Formula; Space group; Functional; VB1–VB2 splitting [eV]
Al2Sn(BO3)2F2; I4_1/amd, #141; r²SCAN; 0.00